{"formula": "trigonal TiZrPtS6", "sg": "P3m1", "xc": "rev-vdW-DF2", "volume [Å³/atom]": 20.0}
{"formula": "HfSb", "sg": "Cmcm", "xc": "PET-OMat-S (machine-learned potential)", "volume [Å³/atom]": 23.2}
{"formula": "orthorhombic Y3NbO7", "sg": "Cmcm", "case": "+1.6% (001) biaxial strain", "xc": "PET-OMAD-S (machine-learned potential)", "volume [Å³/atom]": 13.1}
{"formula": "orthorhombic PtAg2CuSn2", "sg": "Immm", "xc": "SevenNet-l3i5 (machine-learned potential)", "volume [Å³/atom]": 19.3}
{"formula": "rhombohedral Al2HfVN4", "sg": "R3m", "xc": "GGA-PBEsol", "volume [Å³/atom]": 9.2}
{"formula": "tetragonal Mg3La4Ag", "sg": "P4/mmm", "xc": "GGA-PBEsol", "volume [Å³/atom]": 28.9}
{"formula": "monoclinic Pb2Hf2ZrO8", "sg": "C2/m", "case": "pressurized to 20 GPa", "xc": "r2SCAN meta-GGA", "volume [Å³/atom]": 13.6}
{"formula": "monoclinic SrCaP4O8", "sg": "Cm", "xc": "rev-vdW-DF2", "volume [Å³/atom]": 15.7}